Crystal; Space group; Functional; Formation energy per atom [eV atom⁻¹]
AgCPt; #164; r2SCAN; 0.3